Simulation summary

Ru2Ni2GeSi (P4mm) (on the lattice of Pt2Ni2GeSi) was studied in LAK, where its magnetic moment equals 0.60 μB/atom.
Within DFT (PBEsol), Mo$_3$Rh$_2$Co (P$\bar{6}$m2, No. 187) (at a pressure of 8 GPa) is found to have a magnetic moment of 0.06 μB/atom.
Gd$_3$ScO (Pm$\bar{3}$m, No. 221) was studied in rMS-RPBEl (remark: not the ground state), where its magnetic moment equals 4.44 μB/atom.
Within LAK, Co$_2$FeSi (Fm$\bar{3}$m, No. 225) (uniaxially strained by -3.6% along [001], zero transverse strain) is found to have a magnetic moment of 1.50 μB/atom. Experiment gives unstrained Co2FeSi (L2_1, Fm-3m) a saturation moment per atom of 1.5 μB (5 K, bulk, prepared at 1000 C).
MnO (P4$_2$/mmc, No. 131) was studied in DFT (PBEsol) (remark: not the ground state), where its magnetic moment equals 1.59 μB/atom.
Within DFT (LDA), Ni2Ag3 (R-3m) (on the lattice of Pt2Ag3) is found to have a magnetic moment of 0.13 μB/atom.
YTiAg$_4$ (Cmmm, No. 65) (lattice parameters set to YScAg$_4$ values) was studied in DFT (PBEsol), where its magnetic moment equals 0.13 μB/atom.
Within DFT (r2SCAN), Mg$_2$NiPd (Fm$\bar{3}$m, No. 225) (lattice parameters set to Mg$_2$NiCu values) is found to have a magnetic moment of 0.06 μB/atom.